First-principles data

ScCu4Au (F-43m), in the unit cell of ScNi4Au by DFT-r2SCAN => DOS within ~0.2 eV of E_F 0.543 states/eV per atom